DFT results

crystal; symmetry; case; functional; remark; result
Cl2 adsorbed on hydroxylated β-Ga2O3(010), with 5.8 terminal OH and 5.8 bridging OH per nm²; -; coverage 0.73 per nm², intact; RPBE-D3//r2SCAN+rVV10; not checked against measurements; adsorption energy, negative when adsorption is favourable -0.39 eV
silicon vacancy close to the Si(001)/Si4O5N2 interface; -; 4-fold Si-coordinated site in Si, 3.4 Å away from interface 1, EF = EV(Si), μ from elemental Si; r2SCAN; "one site in one model; a nearby site is lower; a lower state of another sort isn't counted; a broken-symmetry spin state; not checked against measurements"; formation energy for a defect charge of 0 4.13 eV
amorphous In-Ga oxide (In:Ga = 1:5); -; "O atom (bonded to 1 In and 2 Ga; 3.50 Å from the defect) at interstitial H (charge -1; as H on metal; nearest metals Ga at 1.5 Å, Ga at 3.0 Å, Ga at 3.0 Å, Ga at 3.2 Å and Ga at 3.3 Å)"; r2SCAN; "such values missed their lab check; a learned potential made the glass; usually not the lowest form at this charge"; "¹⁷O C_Q 5.99 MHz; electric field gradient asymmetry parameter 0.31"
wurtzite beryllium monoxide; P63mc, hexagonal; lanthanum on the beryllium site, charge state +1, free-carrier scattering neglected, defect concentration 1 × 10²⁰ cm⁻³, directionally averaged; PBEsol (partly with r2SCAN force constants) + T-matrix and Boltzmann transport; "the same calculation in r2SCAN missed its lab check on dopants that give free carriers; the defect's scattering is probably a little low"; "κ_lat(200 K) 133 W/(m K); κ_lat(400 K) 105 W/(m K); κ_lat(600 K) 81.2 W/(m K)"
AlN(0001), with three F for every four top Al atoms, after replacing 6.0 N per nm² by 3 F each; -; in-plane supercell area: 1.00 nm2; r2SCAN+rVV10; "a rebuilt layer, which a real surface needn't reach; the polar slab has an unscreened field"; "pre-modification mean Bader charge of surface Al that becomes bonded to 2 added F 2.52 e; mean Bader charge of surface Al bonded to 2 added F, after modification 2.57 e; average length of intact back bonds to F and N before modification, for surface Al that bonds to 2 added F 1.930 Å; average length of intact back bonds to F and N after modification, for surface Al bonded to 2 added F 1.895 Å"
In on Si's site near the interface of amorphous SiO2 on amorphous InGaZnO4; -; 1.4 Å into the amorphous SiO2 from interface 1, at a site bonded to 4 O; HSE06; "one site in one model; this method missed its lab check"; "(+1/0) charge transition level above the VBM of amorphous InGaZnO4 0.37 eV; (+1/0) charge transition level below the CBM of amorphous InGaZnO4 2.25 eV; (+1/0) charge transition level above the VBM of amorphous SiO2 0.84 eV; (+1/0) charge transition level below the CBM of amorphous SiO2 6.63 eV; (0/-1) charge transition level above the VBM of amorphous InGaZnO4 0.68 eV; (0/-1) charge transition level below the CBM of amorphous InGaZnO4 1.94 eV"
hafnium(III) nitride; Fm-3m, cubic; vacancy-mediated tin diffusion, substitutional on the Hf site, paired with a Hf vacancy, chemical potentials limited by the elemental phases or spontaneous vacancy formation, competing compounds neglected; RPBE on r2SCAN geometries; "the same calculation in r2SCAN missed its lab check; diffusion in real samples may be far faster"; "diffusion activation energy at the equilibrium vacancy concentration under Hf-rich conditions 4.09 eV; diffusion activation energy at the equilibrium vacancy concentration under N-rich conditions 3.33 eV"
Si(100)(2×1)-H, one H atop each dimer atom; -; etch step I(g) → I (on its neighbour Si), with the surface's Si-Si (the named bond) parted, and Si-H formed (the first reaction of I• near the Si-Si dimer bond of (*Si)2(*SiH)SiI), in-plane supercell area: 1.18 nm2; RPBE//r2SCAN+rVV10; "not checked against measurements; without the halogen atom's spin-orbit coupling"; reaction energy with the separated reactants as the zero of energy -0.37 eV